We ran r²SCAN+rVV10 on Ba2Sn2Sb2As (C2/m) and found that its N(E_F) with SOC is 0.29 per eV per atom.
When Zr10Ir3Pt3 (P-62m) is calculated with r²SCAN, the N(E_F) with SOC is 0.90 per eV per atom and the E_coh (SOC) is 6.52 eV/atom.
When CaAu2Zn2 (P4/nmm) is calculated with r²SCAN, the N(E_F) with SOC is 0.36 per eV per atom.
We ran r²SCAN on TiCo6Sn6 (P6/mmm) and found that its N(E_F) with SOC is 0.40 per eV per atom.
When SrYPt2Zn2 (P-3m1) is calculated with r²SCAN, the N(E_F) with SOC is 0.62 per eV per atom.
We ran r²SCAN on Cr5FeIr6 (Immm) and found that its N(E_F) with SOC is 0.93 per eV per atom and its E_coh (SOC) is 5.29 eV/atom.
We ran r²SCAN on Hf3AuGa3 (C2/m) and found that its N(E_F) with SOC is 0.61 per eV per atom.
We ran r²SCAN on YUPt6 (P4/mmm) and found that its N(E_F) with SOC is 0.61 per eV per atom.
When Ni4PdPt4 (I4/mmm) is calculated with r²SCAN, the N(E_F) with SOC is 1.28 per eV per atom.
We ran r²SCAN on Co3Sb5As (P2/m) and found that its N(E_F) with SOC is 0.29 per eV per atom.
When Pd9Au2Sb (P4/mmm) is calculated with r²SCAN, the N(E_F) with SOC is 0.74 per eV per atom.
When Ba3Pt8Sn (R3m) is calculated with r²SCAN, the N(E_F) with SOC is 0.47 per eV per atom.
When Sr2Au3Al6 (P-62m) is calculated with r²SCAN, the N(E_F) with SOC is 0.34 per eV per atom.
When ThNiAl (P-62m) is calculated with r²SCAN, the N(E_F) with SOC is 0.37 per eV per atom.
We ran r²SCAN on Mg2Ir4AlSi3 (P-4m2) and found that its N(E_F) with SOC is 0.28 per eV per atom and its E_coh (SOC) is 5.38 eV/atom.
When Mn3Cr2Te8 (P-3m1) is calculated with r²SCAN+rVV10, the N(E_F) with SOC is 0.38 per eV per atom.